Computed values

Formula & Space group & Functional & Remark & Result \\
\hline
monoclinic Cu2CdGeS3Se & Cm & BLYP & - & average electron effective mass 0.09 m_0 \\
orthorhombic C8H6Br2N2 & Pca2_1 & PET-MAD-S 1.6+D3(BJ) (machine-learned potential) & without LO-TO splitting & top zone-centre optical mode 3387 cm⁻¹ \\